DFT results

At the r²SCAN level, CoNiSi$_2$ (space group Pmn2$_1$) shows a ΔH$_f$ of -0.46 eV/atom.